Simulation summary

compound & symmetry & method & result \\
\hline
La2GaGe2 & No. 12 & r2SCAN meta-GGA & elastic constant (C11) 135 GPa; elastic constant (C12) 19.3 GPa; elastic constant (C13) 30.1 GPa; elastic constant (C22) 131 GPa; elastic constant (C23) 56.9 GPa; elastic constant (C33) 121 GPa \\
CaY2CuAu2In3 & No. 38 & r2SCAN meta-GGA & elastic constant (C11) 98.0 GPa; elastic constant (C12) 62.9 GPa; elastic constant (C13) 62.5 GPa; elastic constant (C22) 137 GPa; elastic constant (C23) 49.5 GPa; elastic constant (C33) 134 GPa \\
(Br3)(AsF6) & P-1 & HSE06 hybrid DFT & computed least direct gap 3.10 eV; computed band gap with spin-orbit coupling 3.03 eV \\
Ir2ZrIn & No. 139 & r2SCAN meta-GGA & states at the Fermi level 0.23 per eV per atom \\
Fr6I5Br & No. 12 & r2SCAN+rVV10 & mean Bader charge (Fr) 0.82 e; mean Bader charge (I) -0.82 e; mean Bader charge (Br) -0.85 e \\
K4PbF6 & No. 167 & r2SCAN+SOC & valence spin splitting 0.00 meV; valence spin splitting coefficient α 0.00 eV Å; conduction spin splitting 0.00 meV; conduction spin splitting coefficient α 0.00 eV Å \\
Cr2TiTe4 & No. 12 & r2SCAN+rVV10 & quadrupole coupling size (Ti) 14.8 MHz; highest NQR line (Ti) 3.00 MHz \\
FrMnAs & No. 129 & r2SCAN+rVV10 & largest spin moment within a sphere 4.08 μB \\
Sr3Ni2Zn9 & No. 71 & r2SCAN meta-GGA & reflectance (450 nm) 56 %; reflectance (550 nm) 61 %; reflectance (633 nm) 60 %; reflectance (650 nm) 61 % \\
BaPdCuSi2 & I-4m2 & r2SCAN meta-GGA & reflectance (450 nm) 36 %; reflectance (550 nm) 37 %; reflectance (633 nm) 55 %; reflectance (650 nm) 55 % \\
Ag4ClF3 & No. 59 & r2SCAN meta-GGA & electron density of states mass 0.37 m_e; effective density of conduction states at 300 K 5.7e+18 per cm³; distance to the next conduction band 2.05 eV; hole mass 0.86 m_e; hole density of states mass 1.3 m_e; effective density of valence states at 300 K 3.9e+19 per cm³ \\
Pb(SeH)Br & No. 12 & r2SCAN+SOC & r2SCAN gap with the coupling 1.72 eV \\